We ran DFT (PBEsol) on the (110) LaSc2Ni surface (#123) (6.9-Å-thick slab) and found that its work function is 3.1 eV.